Formula; Space group; Case; Functional; Remark; Cleaving energy [J m⁻²]
MnPS3; C2/m; two-dimensional structure, 2-layer-thick film; rev-vdW-DF2; not the ground state; 0.29
In3Se2S; Cm; two-dimensional structure, 2-layer-thick film; PET-OMAD-S+D3(BJ) (machine-learned potential); -; 0.50